When Hf randomly substituted for Ti in titanium disilicide (Fddd, #70) (19% of Ti sites, equivalent to 6.2 per 100 total lattice sites) is calculated with DFT (PBEsol), the d_min(Hf–Hf) is 3.16 Å, the shortest Hf–Ti distance is 3.16 Å, the shortest Hf–Si distance is 2.58 Å, the d_min(Ti–Ti) is 3.16 Å, the shortest Ti–Si distance is 2.51 Å and the d_min(Si–Si) is 2.48 Å.
We ran HISS on N at an O vacancy near the interface of SiO2 with the polar faces of 4H-SiC (0.7 Å into the amorphous SiO2 from interface 2, the C face (000-1) of 4H-SiC against SiO2) (remark: one site in one model; not checked against measurements) and found that its ΔEr for passivation at EF = (Ec + Ev)/2 of 4H-SiC (atoms exchanged with N2 molecules, negative = exothermic) is 0.33 eV and its NH3-based passivation reaction energy with 3/2 H2 by-product (negative if exothermic), Fermi energy at mid-gap of 4H-SiC is 1.56 eV.